Computed values

1. hydroxylated α-Al2O3(0001), with 15.3 bridging OH per nm², surface O atom (bonded to H and 2 Al, and to Ir of the adsorbate; donating 2 H bonds to O; level with the adsorbate-free surface's top heavy atom; one of 2 alike) beside the adsorbed product of the step O-H* + Ir(acac)3 → O-Ir(acac)2* + Hacac, coverage 0.73 per nm²: r2SCAN+rVV10 (remark: the product may have lower forms) bond length O-H 0.98 Å, shortest bond length O-Al 1.87 Å, longest bond length O-Al 2.01 Å, bond length O-Ir (to the adsorbate) 2.07 Å, shortest hydrogen-bond length from H to its acceptor (donated to O) 2.15 Å
2. hydroxylated α-cristobalite SiO2(101) (single silanols, 4.9 OH/nm²), surface O atom (bonded to H and Si, and to Mg of the adsorbate; level with the adsorbate-free surface's top heavy atom) beside the adsorbed product of the step O-Mg(C5H5)* + NH3 → O-Mg(NH2)* + CpH (earlier: MgCp2 binds at O-H and loses Cp as CpH), θ = 0.61 nm⁻²: r2SCAN+rVV10 (remark: the product may have lower forms) bond length O-H 0.96 Å, bond length O-Si 1.66 Å, bond length O-Mg (to the adsorbate) 2.06 Å